First-principles data

| Formula | System | Theory | Remark | Result |
|---|---|---|---|---|
| the aqueous cleavage of the Si-O bond of Si(OH)3-OSi(OH)3 (a cluster model of SiO2) by water | 6 further explicit waters, in pure water, associative path | ωB97M-V/SMD//B3LYP-D4 | this method missed its lab check | effective activation Gibbs energy at 25 °C (maximum rise above the lowest preceding minimum, reactants included) 76.7 kJ mol⁻¹; log10 of the Eyring rate constant per bond (s⁻¹) in pure water at 25 °C -0.6 |
| reaction in water in which HF, acting with H₃PO₄, cleaves the Si–N bond of a Si(CH₃)₃-NHSiH₃ cluster used to model SiCN | extra explicit H2O: 3, etchant: 1 mol/L, preassociated, pathway: direct, no adduct | r²SCAN-D4/SMD//B3LYP-D4 | this method missed its lab check; a lower path may exist; ωB97M-V's Si-N barriers are far below those from measured etch rates | effective activation Gibbs energy at 25 °C (maximum rise above the lowest preceding minimum, reactants included) 32.6 kJ mol⁻¹; log10 k (Eyring, per bond, k in s⁻¹, 25 °C, 1 M preassociated etchant) 7.1 |
| H₂O₂-induced oxidation in water of the Cd–S linkage in a Cd(OH)(H₂O)₂–SH cluster representing CdS | 3 addl. explicit H2O, 1 M etchant, alt. path (not lowest found), stepwise oxidation | PBE0-D3(BJ)/SMD//B3LYP-D4 | this method missed its lab check; a structure keeps a stray imaginary mode; the metal has fewer neighbors than in many solids, so may react far more easily than its film; the metal may hold too few waters; ωB97M-V's barriers on metals are below measured ones | effective activation Gibbs energy at 25 °C (maximum rise above the lowest preceding minimum, reactants included) 116.7 kJ mol⁻¹ |
| cleavage of the Si–O bond by H₃PO₄ in water for the SiF₃-OSi(OH)₃ cluster model of SiO₂ | 1 more explicit water molecule(s), etchant 1 M, non-lowest associative channel | LC-ωPBE-D3(BJ)/SMD//B3LYP-D4 | this method missed its lab check; rough, as a constrained structure stands in for a saddle | effective activation Gibbs energy at 25 °C (maximum rise above the lowest preceding minimum, reactants included) 52.4 kJ mol⁻¹ |
| neutral aqueous hydrolysis of SiF₃–OSiH₃ (a cluster mimicking SiO₂) at the Si–O bond | associative path, 1 extra explicit water, pure water | r²SCAN-D4/SMD//B3LYP-D4 | this method missed its lab check | effective activation Gibbs energy at 25 °C (maximum rise above the lowest preceding minimum, reactants included) 43.6 kJ mol⁻¹; log10 of the Eyring rate constant per bond (s⁻¹) in pure water at 25 °C 5.2 |
| reaction of In(NH₂)₂(NH₃)–NHIn(NH₂)₂(NH₃) (model compound for InN) with HF and the H₃O⁺ ion that cleaves the In–N linkage in water | explicit solvation by 3 extra waters, 1 molar etchant in preassociated form, bond from metal to entering group formed first | ωB97M-V/SMD//B3LYP-D4 | this method missed its lab check; the metal has fewer neighbors than in many solids, so may react far more easily than its film; the metal may hold too few waters; ωB97M-V's barriers on metals are below measured ones; forms with a further bridge, which can be much lower, were left out | effective activation Gibbs energy at 25 °C (maximum rise above the lowest preceding minimum, reactants included) 85.6 kJ mol⁻¹; log10 k (Eyring, per bond, k in s⁻¹, 25 °C, 1 M preassociated etchant) -2.2 |
| F⁻-induced Si-Ge bond rupture with NH₄⁺ present in the Si(GeH₃)₂(OH)-GeH₃ cluster model of SiGe in aqueous media | microsolvated by 3 additional H2O, c(preassociated etchant) = 1 mol/L, associative path | ωB97M-V/SMD//B3LYP-D4 | this method missed its lab check; ωB97M-V's barriers for Ge and SiGe are far above those from measured etch rates | effective activation Gibbs energy at 25 °C (maximum rise above the lowest preceding minimum, reactants included) 45.1 kJ mol⁻¹; log10 k (Eyring, per bond, k in s⁻¹, 25 °C, 1 M preassociated etchant) 4.9 |
| aqueous cleavage of the Sn-O bond of Sn(CH3)2(OH)-OSn(OH)2CH3 (a cluster model of a tin-oxo resist) by water | model with 3 extra explicit waters, bond hydrolysis in pure water | r²SCAN-D4/SMD//B3LYP-D4 | this method missed its lab check; rough, as its top isn't a saddle; the metal has fewer neighbors than in many solids, so may react far more easily than its film; the metal may hold too few waters; ωB97M-V's barriers on metals are below measured ones; forms with a further bridge, which can be much lower, were left out | effective activation Gibbs energy at 25 °C (maximum rise above the lowest preceding minimum, reactants included) 27.6 kJ mol⁻¹; log10 of the Eyring rate constant per bond (s⁻¹) in pure water at 25 °C 8.0 |
| aqueous cleavage of the Si-Si bond of Si(OSiH3)2(SiH3)-SiH3 (a cluster model of silicon under its native oxide) by F⁻ | 3 additional explicit H₂O, etchant at 1 mol L⁻¹, alternative pathway (associative) rather than the lowest found | ωB97M-V/C-PCM//B3LYP-D4 | this method missed its lab check; rough, as a constrained structure stands in for a saddle | effective activation Gibbs energy at 25 °C (maximum rise above the lowest preceding minimum, reactants included) 58.4 kJ mol⁻¹ |
| the aqueous cleavage of the Si-H bond of SiH(GeH3)2-H (a cluster model of SiGe) by OH⁻ with N(CH3)4⁺ | 3 further explicit waters, etchant at 1 mol/L, its parts already together, associative path | ωB97M-V/SMD//B3LYP-D4 | this method missed its lab check; rough, as its top isn't a saddle | effective activation Gibbs energy at 25 °C (maximum rise above the lowest preceding minimum, reactants included) 61.4 kJ mol⁻¹; log10 k (Eyring, per bond, k in s⁻¹, 25 °C, 1 M preassociated etchant) 2.0 |
| aqueous cleavage of the Si-O bond of SiF3-OAl(OH)3⁻ (a cluster model of a silicate of Al) by F⁻ | 3 additional explicit H₂O, etchant at 1 mol L⁻¹, associative reaction path | ωB97M-V/C-PCM//B3LYP-D4 | this method missed its lab check; continuum solvation is poor at so high a charge; the metal has fewer neighbors than in many solids, so may react far more easily than its film; the metal may hold too few waters; forms with a further bridge, which can be much lower, were left out | effective activation Gibbs energy at 25 °C (maximum rise above the lowest preceding minimum, reactants included) 50.4 kJ mol⁻¹; log10 of the reaction rate per bond in 1/s from the Eyring equation at 25 °C with 1 M etchant 4.0 |
| oxidation in aqueous solution of the Si-Si bond in SiHF-Si on an edge of a ten-silicon-atom cage capped with H, mimicking a (100) face, by H₂O₂ together with HCl | 3 extra waters included explicitly, relative to the preassociated etchant at 1 M, single-step oxidation path | PBE0-D3(BJ)/SMD//B3LYP-D4 | this method missed its lab check | effective activation Gibbs energy at 25 °C (maximum rise above the lowest preceding minimum, reactants included) 83.5 kJ mol⁻¹; log10 k (Eyring, per bond, k in s⁻¹, 25 °C, 1 M preassociated etchant) -1.8 |